When a two-dimensional crystal of Ti₂SSe₃ is calculated with DFT-PBE, the average distance from each atom to its closest neighbor is 2.488 angstrom, the z_max − z_min of the atomic positions is 3.206 angstrom, the a-axis lattice constant is 3.504 angstrom, the b is 12.11 angstrom and the ⟨d⟩ from the Ti site to its 6 NNs is 2.531 angstrom. We ran DFT-HSE06 on a two-dimensional crystal of SnPbO₂ (+2% uniaxial strain in its plane, at right angles to a shortest lattice vector, other dimensions held) and found that its calculated band gap is 3.18 eV. Experiment gives KCl (Fm-3m) a bulk modulus of 18.2 GPa (298 K). When muriate of potash is calculated with DFT-PBEsol, the incompressibility is 19 GPa. We ran RPBE on AlInN₂ [R-3m] and found that its volume is 10.8 Å^3/atom.